According to HSE06 ΔSCF on r2SCAN geometries, a Zn atom (with a share of the trapped electrons; neighbours O at 1.99, 2.02 and 2.15 Å; nearest metal Ga at 2.44 Å; 2.67 Å from the defect) at an O vacancy holding one H (charge -1; as H on metal; the missing O was bonded to 2 In and 1 Zn; nearest metals In at 2.0 Å, In at 2.1 Å, Zn at 2.7 Å, Zn at 3.5 Å and In at 3.6 Å) in underdense amorphous InGaZnO4 of density 5.53 g/cm³ (remark: not checked against measurements; a learned potential made the glass; it may ionize in a larger cell; metals trap two of the electrons, and in HSE06 such forms are almost never as stable as charge +1; without the cell's charged background, about 0.2 eV higher per unit of positive charge) has a core-electron binding energy shift ΔCEBE of Zn 2p from the Zn mean in the defect-free film of -0.08 eV.
At the HSE06 ΔSCF on r2SCAN+rVV10 geometries level, a C atom (bonded to 3 H and C; C-C 1.50 Å) of intact adsorbed AlMe2(OiPr) on amorphous SiO2 with 4.1 Si-CH3 per nm² (coverage 0.69 per nm²) (remark: not checked against measurements; one small patch, and a learned potential made the glass) shows a C 1s binding energy shift relative to C bonded to 3 H and C in gas-phase AlMe2(OiPr) of -0.86 eV.